Simulation summary

crystal & symmetry & case & functional & remark & result \\
\hline
pair of neutral C and Pt atoms in vacuum & - & lowest state found, classical two-body scattering using the repulsive portion of V(R), COM collision energy & scalar-relativistic MP2 & not checked against measurements; far from CCSD(T), as second order isn't enough & cross section for momentum transfer at an energy of 100 eV 2.56 Å²; cross section for momentum transfer at an energy of 300 eV 1.61 Å²; cross section for momentum transfer at an energy of 1000 eV 0.824 Å²; cross section for momentum transfer at an energy of 3000 eV 0.386 Å² \\
low-density amorphous InGaZnO4 (4.75 g/cm³) & - & Zn atom (bonded to 3 O; to 4 O without the defect; 2.24 Å from the defect) at an O vacancy (charge 0; the missing O was bonded to 1 In, 1 Ga and 1 Zn; nearest metals Ga at 1.5 Å, In at 1.9 Å, Zn at 2.2 Å, Ga at 3.3 Å and Ga at 3.4 Å) & LAK on r²SCAN geometries & such values missed their lab check; a learned potential made the glass & ⁶⁷Zn NQCC (C_Q) 50.8 MHz \\
thermal ALD of WSi2 on Si-terminated tetragonal WSi2(112) from WF6, then SiH4, then H2 & - & doses: 10 Pa for 2 s then 100 Pa for 10 s then 100 Pa for 10 s, with 5 s purges & a mean-field microkinetic model on rev-vdW-DF2 (worse than guessing on published processes) & this model missed its lab check; some by-products' volatility is assumed; saturation is unsure, as dense layers rebuild the surface; no growth of WSi2; that may be false, as this functional puts deposition too far uphill & net GPC (Si, 100 °C) 0.00 atoms/nm²; net GPC (W, 100 °C) 0.00 atoms/nm²; net GPC (Si, 200 °C) 0.00 atoms/nm²; net GPC (W, 200 °C) 0.061 atoms/nm² \\
amorphous indium gallium zinc oxide with an atomic ratio of In:Ga:Zn = 10:1:1 & - & O atom (bonded to 4 In; 2.95 Å from the defect) at interstitial H (charge +1; as a hydroxyl; nearest metals In at 2.5 Å, In at 2.6 Å, In at 2.6 Å, In at 2.9 Å and In at 3.1 Å) & LAK on r²SCAN geometries & such values missed their lab check; a learned potential made the glass & ¹⁷O quadrupolar coupling constant C_Q -2.25 MHz \\
wurtzite GaN alloyed with Ca and Hf at 4.17% and 4.17% of the cation sites, respectively & - & fully relaxed Ga44Ca2Hf2N48 supercell, one special quasi-random structure & HSE06 & the same calculation in r2SCAN+rVV10 missed its lab check & basal-plane high-frequency permittivity ε∞,11, 3 ∥ c 5.17; electronic contribution-only relative permittivity ε∞,33, 3 ∥ c 5.33 \\
wurtzite AlN, 180° domain wall, (21-30) wall plane & - & array of kinks spaced 2.5 cells apart on an IDB*, wall moves as the kinks move, -2% equibiaxial strain in the (0001) plane & HSE06 on r²SCAN+rVV10 geometries & not checked against measurements; small changes of the gap are unreliable & calculated electronic band gap (of a single domain, on the supercell's k-mesh) 6.02 eV; calculated electronic band gap (with the walls, on the supercell's k-mesh) 5.92 eV; VBM shift relative to a single domain 0.08 eV; conduction band minimum relative to that of a single domain -0.02 eV \\
hydrolytic cleavage of the germanium–silicon bond of the SiGe model compound GeH(SiH3)F-SiH3 by H2O in an aqueous medium & - & associative mechanism, in pure water, 3 extra water molecules treated explicitly & LC-ωPBE-D3(BJ)/SMD//B3LYP-D4 & this method missed its lab check; ωB97M-V's barriers for Ge and SiGe are far above those from measured etch rates & Gibbs free energy of activation ΔG‡ at 25 °C for the greatest climb from the reactants or any previously reached minimum 169.7 kJ/mol; log10 of the per-bond transition state theory rate in s⁻¹ at 25 °C in pure H2O -16.9 \\
α-quartz silicon(IV) oxide & - & substitutional As on the O site, charge +1, atom: As with 2 Si at 2.32 to 2.34 Å and 4 O at 2.64 to 2.96 Å, part of the defect & r2SCAN & the ground state's spin is unsure & QTAIM atomic charge of As in the ground state -0.41 e \\
amorphous indium gallium zinc oxide with an atomic ratio of In:Ga:Zn = 1:3:2 & - & O atom (bonded to 3 Ga and 1 Zn; 3.20 Å from the defect) at an O vacancy (charge 0; the missing O was bonded to 1 Ga and 3 Zn; nearest metals Zn at 1.4 Å, Ga at 1.6 Å, Zn at 2.0 Å, Zn at 2.0 Å and Ga at 3.1 Å) & HSE06 on r²SCAN geometries & such values missed their lab check; a learned potential made the glass & ¹⁷O quadrupolar coupling constant C_Q -2.42 MHz \\
EtCOOH adsorbed on TiN(111), with a full layer of O in the places of the next N & - & coverage 1.08 per nm², intact & r²SCAN+rVV10 & an idealized termination; at best metastable, as a reacted form is lower in r2SCAN+rVV10; a bond of the surface opens & net charge of the adsorbed species by Bader partitioning 0.09 e; ΔΦ_ads -2.43 eV \\
otherwise H-terminated 4H-SiC(000-1) with bilayer steps & - & reaction PH3(g) → PH2* + H* (dissociative adsorption) at two neighbouring atoms of a step's edge (bare Si and bare Si), 2.62 nm² surface cell & r²SCAN+rVV10 & - & r(P-Si), bond formed, in the product geometry 2.30 Å; r(H-Si), bond formed, in the product geometry 1.50 Å \\
germanium & Fd-3m & coherent twin boundary on (111), hole concentration 2×10²⁰ cm⁻³ & LDA on r²SCAN geometries & not checked against measurements & planar fault energy 31.4 mJ/m² \\
bilayer of WSSe (S-W-Se from the bottom) on WSe2 sliding from AbA BaB to AbA CbC stacking & - & sites labeled bottom to top, uppercase for anions and lowercase for cations, strained to the same lattice parameter & optB86b-vdW & not checked against measurements; sensitive to the choice of valence shells & interlayer E_bind for AbA BaB stacking 25.12 meV/Å^2; barrier height ΔE for sliding out of the AbA BaB registry 23.93 meV per unit cell; areal energy barrier for lateral sliding out of the AbA BaB stacking order 2.597 meV/Å^2; activation energy for interlayer sliding from AbA CbC stacking 5.25 meV per unit cell; maximum lateral restoring force per unit area for interlayer sliding out of AbA BaB stacking 564 MPa \\
Si(001) with an overlayer of Si4O5N2 & - & Si atom (bonded to 4 Si at 2.34 to 2.37 Å; 2.6 Å from the defect's centre; 7.5 Å into the Si from the interface) at interstitial H (charge -1; 7.9 Å into the Si from the interface) in a stack & HSE06 ΔSCF & atoms' shifts narrowly missed their lab check; one small model of the interface; the frozen core made Si's shifts 12% too large in test molecules & Si 2p BE shift vs. the same atom without the defect -0.62 eV \\
aqueous conversion of [Ru(C4H4O6)(H2O)3] (octahedral, singlet, ligand bound by 1 alcohol OH and 2 carboxyl O, protonated at alcohol O and coordinated alcohol O) to [Ru(C4H4O6)(H2O)5] (octahedral, singlet, ligand bound by 1 carboxyl O, protonated at alcohol O ×2) & - & balanced by liquid water; ligand, in any protonation state: L-tartrate & LC-ωPBE-D3(BJ)/SMD//B3LYP-D4 with no outer waters & not checked against measurements & change in standard Gibbs free energy at 25 °C 9.8 kJ/mol \\
SiH2I* on tetragonal MoSi2(110) (Mo/Si termination) & - & - & optB88-vdW//rev-vdW-DF2 & the same calculation in rev-vdW-DF2 missed its lab check; some starts fell apart, so it may be short-lived & formation energy w.r.t. SiH4(g) + HI(g) + H2(g) -2.39 eV \\
α-aluminium oxide & R-3c & C interstitial defect, charge +2, atom: O with 1 C at 1.51 Å and 3 Al at 1.96 to 2.05 Å, 1.5 Å from the defect & HSE06 ΔSCF on r²SCAN geometries & such values missed their lab check; metastable, as the same atoms form a lower defect & O 1s binding energy shift with respect to the pristine bulk 2.62 eV \\
gaseous AlH2(NH2) & - & name: amidodihydridoaluminium & B2GP-PLYP-D3(BJ)//ωB97X-D3(BJ) & - & vertical ionization energy 10.06 eV \\
polar o-Hf0.5Zr0.5O2 with 3.12% of the cations replaced by Mg and 1.56% of the O sites left vacant as compensation & - & (111) film, -2% biaxial strain, Zr16Hf15MgO63 SQS cell, single domain, axis 1 = long axis, axis 3 ∥ P (fluorite reference) & r²SCAN+rVV10 & - & clamped-ion piezoelectric coefficient e33 0.60 C/m²; ion-relaxation contribution to e33 -2.40 C/m²; C33 (clamped-ion) 454 GPa \\
the reaction MoO2Cl2(g) + 2/9 (CH3)3CNH2(g) → Mo(s) + 8/9 CO2(g) + 1/9 N2(g) + 2 HCl(g) + 2/9 H2O(g) & - & - & ωB97M-V with measured sublimation enthalpies & this method missed its lab check & change in enthalpy on reaction, ΔH, at 298 K -0.01 eV \\
gaseous Al(PH3)⁺ & - & singlet, cation of: (phosphine)aluminium & ωB97X-D3(BJ) & - & net Hirshfeld charge on the Al atom 0.64 e; Hirshfeld charge on PH3 0.36 e \\
organosilicate glass (SiCOH) with CH2 as a quarter of its bridges (modelled as Si32C16O48H32) & - & one Kr atom, at one cell's lowest site, centred 3.37 Å from the nearest atom of the undisturbed glass, closest contact Kr to H 3.39 Å, at rest & r²SCAN+rVV10 & the glass is a bond-switching model & QTAIM charge of Kr 0.00 e; Δr_max of the host atoms 0.02 Å; distortion energy of the glass matrix 0.00 eV \\
gas-phase reaction SiH3Me → SiH2 + CH4 & - & - & ωB97M(2)//PBE0-D3(BJ) & the same calculation in ωB97M-V missed its lab check & HTS − H_reactants at 298 K, single step 307.2 kJ/mol \\
dissociation of gaseous MoCl5(NCO) into MoCl5 and NCO & - & - & r²SCAN-D4//ωB97X-D3(BJ) & not checked against measurements & bond dissociation energy at 0 K 1.96 eV \\
LaOs2Si2 & I4/mmm & after r2SCAN structural relaxation & PBEsol + Boltzmann transport with a constant mean free path & the same calculation in r2SCAN missed its lab check; so anisotropic that a polycrystal's value can lie far from the mean & normal Hall coefficient at 295 K (low field along a, negative for n-type conduction) 2.10 ×10⁻¹⁰ m³/C; weak-field ordinary Hall constant at 295 K for a c-axis field (positive if hole-like) 5.47 ×10⁻¹⁰ m³/C; orientationally averaged weak-field ordinary Hall coefficient at 295 K 3.22 ×10⁻¹⁰ m³/C \\
amorphous indium gallium zinc oxide with an atomic ratio of In:Ga:Zn = 2:3:1 & - & Ga atom (bonded to 4 O; 3.11 Å from the defect) at interstitial H (charge +1; as a hydroxyl; nearest metals In at 2.7 Å, In at 2.8 Å, In at 2.9 Å, In at 2.9 Å and In at 3.0 Å) & LAK on r²SCAN geometries & such values missed their lab check; a learned potential made the glass; the sign means little, as η is near 1 & ⁷¹Ga QCC (C_Q) -10.8 MHz \\
Al8Mo3 & C2/m & Mo monovacancy, lattice parameter β = 101 deg & PBEsol + transition-state theory with r²SCAN vibrations & the same calculation in r2SCAN missed its lab check on diffusion in compounds; a lower path may exist; the path runs obliquely to this direction & lg D of the migrating defect in the [100] direction (a axis), D in cm² s⁻¹, 300 °C -37.1 \\
rock-salt magnesium monoxide & - & interstitial Ag (Ag_i) diffusion, path: the lowest for long-range travel, charge +1 & HSE06 & a rival form or path lies close; not checked against measurements & lowest principal value of the migration dipole tensor, P_saddle − ⟨P_ground⟩ with the ground state averaged over its orientations (positive when it dilates the lattice) -18.2 eV; middle eigenvalue of ΔP = P_saddle − ⟨P_ground state⟩, with ⟨ ⟩ the average over orientations (positive for lattice expansion) 6.6 eV; ΔP_max, largest principal elastic dipole of the transition state after subtracting the orientation-averaged ground-state dipole (positive for dilatation of the crystal) 11.0 eV \\
gas-phase dissociative electron attachment e⁻ + Mn(MeCp)(CO) → Mn(CO) + MeCp⁻ & - & - & ωB97M-V//ωB97X-D3(BJ) & not checked against measurements; a ligand is only loosely held, with no true bond & thermodynamic threshold energy at 0 K 1.14 eV \\
gaseous InMe3(OMe2) & - & name: (dimethyl ether)trimethylindium & ωB97M-V//ωB97X-D3(BJ) & - & change in cation energy upon geometry optimization from the neutral structure -1.13 eV \\
elementary step Hf(NH2)I* + H* → Hf(NH2)* + HI* on Hf/N-terminated HfN(100) & - & - & RPBE//rev-vdW-DF2 & the program warned about an electronic state; close to its periodic image, so may depend on the cell's size; freeing the products takes more than this barrier; probably too high; only an estimate, as no saddle converged; a reactant or product has no intact minimum & E_act vs. separately adsorbed reactants 2.86 eV \\
gas-phase electron-impact dissociative ionization MoO2Cl2 + e⁻ → O⁺ + MoOCl2 + 2e⁻ & - & - & ωB97M-V//ωB97X-D3(BJ) & not checked against measurements & thermodynamic threshold energy at 0 K 19.53 eV \\